Computed values

When Ge substituting for Sb in ZrRuSb [F-43m] (1 in 8) is calculated with SG4, the DOS within ~0.4 eV of EF is 1.115 states/eV per atom.

We ran AM05 on cubic perovskite KCuF3 and found that its DOS within ~0.4 eV of EF is 0.335 states/eV per atom.

We ran r2SCAN on a (110)-oriented Ta4WMo5 surface [P4/mmm, No. 123] (t_film = 9.0 Å) and found that its mean nearest-neighbor separation is 2.707 Å, its film thickness (nucleus to nucleus) is 6.797 Å and its shortest nearest-neighbor distance is 2.615 Å.

When Hf4Ga2S [P-1] is calculated with PBEsol, the average volume per atom is 18.4 A^3/atom.

When neutral Ga_{In} (site 2 of 3) in ScIn6GaN8 [C2/m, No. 12] (32-atom host supercell, chemical potentials taken from the elemental phases) is calculated with PBEsol, the formation enthalpy is -0.30 eV.

When neutral Te_{Sn} in SnGeSeTe [Pm, No. 6] (32-atom host supercell, chemical potentials taken from the elemental phases) is calculated with r2SCAN (remark: doubtful: it includes the strain energy of another functional's geometry), the formation enthalpy is 1.46 eV.

When neutral Hf_{Ti} (next to 4 S and 2 Se) in a sheet of Hf3Ti2S4Se6 (periodic cell with 30 atoms) is calculated with r2SCAN, the out-of-plane distance between the outermost atoms is 3.248 Å, the avg. 1NN radial relaxation around the defect (+ outward, − inward) is 0.080 Å and the maximum atomic displacement in the host lattice is 0.097 Å.

We ran vdW-DF on tetragonal PdS and found that its calculated HOMO-LUMO gap is 0.000 eV.